Calculated properties

orthorhombic lanthanum magnesium germanide La3Mg4Ge4 (Immm, No. 71) by r2SCAN meta-GGA -> interband ε2 at 3 eV 20, interband ε2 at 5 eV 7.6
monoclinic calcium gold silicide CaAu11Si (C2/m, No. 12) by r2SCAN meta-GGA -> interband ε2 at 3 eV 8.5, interband ε2 at 5 eV 5.0
cubic WCr4Ga intermetallic (F-43m, No. 216) by r2SCAN meta-GGA -> interband ε2 at 0.5 eV 29, interband ε2 at 0.75 eV 15, interband ε2 at 1 eV 27, interband ε2 at 1.25 eV 46, interband ε2 at 1.5 eV 63, interband ε2 at 2 eV 31
cubic LaYMgIn intermetallic (F-43m, No. 216) by r2SCAN meta-GGA -> interband ε2 at 3 eV 14, interband ε2 at 5 eV 4.2
Ca2Rh3Al (R-3m) by r2SCAN meta-GGA -> interband ε2 at 0.5 eV 58, interband ε2 at 0.75 eV 49, interband ε2 at 1 eV 42, interband ε2 at 1.25 eV 34, interband ε2 at 1.5 eV 23, interband ε2 at 2 eV 20
La3Ta2As2N4 (I4/mmm) by r2SCAN meta-GGA -> interband ε2 at 0.5 eV 0.69, interband ε2 at 0.75 eV 0.64, interband ε2 at 1 eV 1.7, interband ε2 at 1.25 eV 4.7, interband ε2 at 1.5 eV 4.6, interband ε2 at 2 eV 14
orthorhombic Ti2Ni3Pd3 intermetallic (Pmmm, No. 47) by r2SCAN meta-GGA -> interband ε2 at 0.5 eV 6.8, interband ε2 at 0.75 eV 11, interband ε2 at 1 eV 29, interband ε2 at 1.25 eV 48, interband ε2 at 1.5 eV 53, interband ε2 at 2 eV 46
hexagonal scandium iridium aluminum silicide Sc3IrAl3Si2 (P-62m, No. 189) by r2SCAN meta-GGA -> interband ε2 at 3 eV 18, interband ε2 at 5 eV 9.6